Calculated properties

compound  symmetry  theory  remark  energy of mixing from K2Te and K2Se in the Fm-3m structure [meV/atom]
cubic K8TeSe3  No. 221  WC  doubtful: it includes the strain energy of another functional's geometry  6.306
K4TeSe  P4/mmm  DFT-r2SCAN  -  8.542